Simulation summary

| Formula | Symmetry | Case | Functional | Remark | Result |
|---|---|---|---|---|---|
| 4H-carborundum | - | Al_C defect, on the quasi-cubic site of C, net spin 1 μB at charge +4 and 2 μB at charge +3 | DFT (r2SCAN) | it has rearranged away from the named sites; the spin is unsure; a lower electronic state was found; one charge would lose its carrier to a band; such energies were too low in their lab check | vertical emission energy if radiative (electron capture at charge +4) 1.63 eV; vertical photoionization energy (hole release from charge +4) 0.98 eV |
| β-gallium sesquioxide | C2/m | (Ca_Ga + V_Ga) complex, on the Ga site with 4 O neighbours at a mean 1.84 Å and the Ga site with 6 O neighbours at a mean 2.00 Å, net spin 2 μB at charge +2 and 1 μB at charge +1, in a metastable form at charge +2 and +1 | DFT (r2SCAN) | one charge is never the lowest (negative U); the same atoms are lower as another defect; may be a broken-symmetry spin state; one charge would lose its carrier to a band; such energies were too low in their lab check | vertical emission energy if radiative (electron capture at charge +2) 3.00 eV |
| monoclinic hafnium(IV) oxide | P21/c | (Ca_Hf + V_O) complex, on the O site with 3 Hf neighbours at a mean 2.08 Å, net spin 0 μB at charge 0 and 1 μB at charge -1, in a metastable form at charge -1 | DD-r²SCAN | such values missed their lab check | vertical emission energy if radiative (electron capture at charge 0) 0.40 eV; vertical photoionization energy (electron release from charge -1) 3.19 eV |
| α-aluminum(III) oxide | - | Fe_i defect, net spin 0 μB at charge +2 and 1 μB at charge +1, in a metastable form at charge +1 | DD-r²SCAN | the spin is unsure; a lower electronic state was found; such values missed their lab check | vertical emission energy if radiative (electron capture at charge +2) 2.38 eV; vertical photoionization energy (electron release from charge +1) 5.89 eV; vertical emission energy if radiative (hole capture at charge +1) 4.26 eV; vertical photoionization energy (hole release from charge +2) 7.77 eV |
| cubic zinc monosulfide | - | Ag_Zn defect, net spin 1 μB at charge 0 and 0 μB at charge -1 | hybrid DFT (HSE06) | such energies were too low in their lab check | vertical emission energy if radiative (electron capture at charge 0) 2.53 eV; vertical photoionization energy (electron release from charge -1) 3.00 eV; vertical emission energy if radiative (hole capture at charge -1) 0.37 eV; vertical photoionization energy (hole release from charge 0) 0.85 eV |
| bixbyite In2O3 | Ia-3 | Mn on In's site, on the In site with 6 O neighbours at a mean 2.19 Å, net spin 3 μB at charge +1 and 4 μB at charge 0, in a metastable form at charge +1 | DD-r²SCAN | the host also self-traps holes; such values missed their lab check | vertical emission energy if radiative (hole capture at charge 0) 0.62 eV; vertical photoionization energy (hole release from charge +1) 3.26 eV |
| CdTe (cadmium(II) telluride) | - | Te_i defect, net spin 0 μB at charge +2 and 1 μB at charge +1 | DFT (r2SCAN) | the same atoms are lower as another defect; one charge would lose its carrier to a band; such energies were too low in their lab check | vertical emission energy if radiative (electron capture at charge +2) 0.54 eV; vertical photoionization energy (hole release from charge +2) 0.64 eV |
| GaN (gallium mononitride) | - | (Si_Ga + H_i) complex, net spin 1 μB at charge +1 and 0 μB at charge 0 | hybrid DFT (HSE06) | one charge is never the lowest (negative U); the pair isn't bound at some charges; such energies were too low in their lab check | vertical emission energy if radiative (electron capture at charge +1) 0.63 eV; vertical photoionization energy (electron release from charge 0) 2.99 eV; vertical emission energy if radiative (hole capture at charge 0) 0.22 eV; vertical photoionization energy (hole release from charge +1) 2.59 eV |
| diamond (carbon) | - | Na_C defect, net spin 0 μB at charge +1 and 1 μB at charge 0, in a metastable form at charge 0 | DFT (r2SCAN) | the spin is unsure; may be a broken-symmetry spin state; such energies were too low in their lab check | vertical emission energy if radiative (electron capture at charge +1) 3.04 eV; vertical photoionization energy (electron release from charge 0) 3.30 eV; vertical emission energy if radiative (hole capture at charge 0) 1.06 eV; vertical photoionization energy (hole release from charge +1) 1.32 eV |
| Si (elemental silicon) | - | (As_Si + N_i) complex, net spin 0 μB at charge +2 and 1 μB at charge +1 | DFT (r2SCAN) | one charge is never the lowest (negative U); the pair isn't bound at some charges; one charge would lose its carrier to a band; such energies were too low in their lab check | vertical emission energy if radiative (electron capture at charge +2) 0.71 eV; vertical photoionization energy (hole release from charge +2) 0.06 eV |
| baddeleyite (zirconium(IV) oxide) | - | N_O defect, on the O site with 4 Zr neighbours at a mean 2.21 Å, net spin 1 μB at charge 0 and 0 μB at charge -1, in a metastable form at charge 0 | DD-r²SCAN | one charge is never the lowest (negative U); the host also self-traps holes; such values missed their lab check | vertical emission energy if radiative (hole capture at charge -1) 0.75 eV; vertical photoionization energy (hole release from charge 0) 3.17 eV |
| HfZrO4 (hafnium zirconate) | Pc | (Si_Hf + V_O) complex, on the O site with 2 Hf + 1 Zr neighbours at a mean 2.11 Å, net spin 0 μB at charge 0 and 1 μB at charge -1, in a metastable form at charge -1 | HISS | it has rearranged away from the named sites; the host also self-traps holes; such values missed their lab check | vertical emission energy if radiative (hole capture at charge -1) 4.80 eV |
| zinc-blende GaAs | F-43m | interstitial Ru, net spin 0 μB at charge +2 and 1 μB at charge +1 | DFT (r2SCAN) | such energies were too low in their lab check | vertical emission energy if radiative (electron capture at charge +2) 0.70 eV; vertical photoionization energy (hole release from charge +2) 0.25 eV |
| α-quartz SiO2 | P3221 | C on Si's site next to F on O's site, net spin 0 μB at charge +1 and 1 μB at charge 0, in a metastable form at charge +1 | hybrid DFT (HSE06) | it has rearranged away from the named sites; such energies were too low in their lab check | vertical emission energy if radiative (electron capture at charge +1) 0.83 eV; vertical photoionization energy (electron release from charge 0) 5.41 eV; vertical emission energy if radiative (hole capture at charge 0) 2.41 eV; vertical photoionization energy (hole release from charge +1) 6.99 eV |
| rutile SnO2 | P42/mnm | Au on Sn's site, net spin 0 μB at charge +1 and 1 μB at charge 0 | DD-r²SCAN | such values missed their lab check | vertical emission energy if radiative (electron capture at charge +1) 0.46 eV; vertical photoionization energy (electron release from charge 0) 2.90 eV; vertical emission energy if radiative (hole capture at charge 0) 1.09 eV; vertical photoionization energy (hole release from charge +1) 3.53 eV |
| rutile (titanium(IV) oxide) | - | Ir_Ti defect, net spin 1 μB at charge 0 and 0 μB at charge -1 | DFT (r2SCAN) | depends on the cell's size; such energies were too low in their lab check | vertical emission energy if radiative (electron capture at charge 0) 0.46 eV; vertical photoionization energy (electron release from charge -1) 1.52 eV |